Simulation summary

| Crystal | Space group | Case | Functional | Remark | Result |
|---|---|---|---|---|---|
| tetragonal ZrOS | P4/nmm, No. 129 | V_Zr (q = 0) defect, cell size N_atoms = 24 | vdW-DF-cx | doubtful: the moment doesn't fit the electron count, so bands are partly filled on this k-mesh | cell spin magnetic moment 0.663 μ_B; maximum local spin moment 0.057 μ_B |
| Al4Pt2Co | C2/m, No. 12 | - | DFT (LDA) | - | density of states N(E) averaged over approximately EF ± 0.4 eV 0.255 states/eV per atom |
| ordered GaSe0.375S0.625 | P1, No. 1 | V_Ga (q = 0) defect (site 3 of 8), 32-site supercell, all Δμ = 0 relative to the elemental phases | DFT (LDA) | doubtful: it includes the strain energy of another functional's geometry | E_f 2.48 eV |
| GaBNP | Pmc2_1, No. 26 | Al_B defect, substituted fraction x = 1/8 | PET-OMat-S (machine-learned potential) | - | ΔE_sub -0.66 eV |